Compound; Space group; Case; Method; Result
Be₂Ni₃Zr (111) surface; Cmmm, #65; nonmagnetic calculation; LDA; specific surface energy 2.62 J m⁻²
V3Re4Co; Im-3m; -; r2SCAN; formation energy from the elements -0.23 eV per atom